Computed values

| compound | space group | theory | calculated band-gap energy [eV] | experiment |
|---|---|---|---|---|
| Hf₂TaTe₆ | No. 12 | DFT-LDA | 0.00 | - |
| Zn₂SeTe | No. 156 | MS1 | 0.82 | ZnSe0.5Te0.5 (alloy, F-43m): band gap 2.3 eV |